Simulation summary

- ReF₆ + BH₃ → ReHF₅ + BH₂F (gas-phase ligand exchange): ωB97X-D3(BJ) Re-F distance (reacting bond in the first reactant) 1.82 Å, Re-F Mayer bond order (reacting bond in the first reactant) 1.07, Hirshfeld charge on the Re in the first reactant 0.92 e, B-H distance (reacting bond in the second reactant) 1.20 Å, B-H Mayer bond order (reacting bond in the second reactant) 0.98, Hirshfeld charge on the B in the second reactant 0.18 e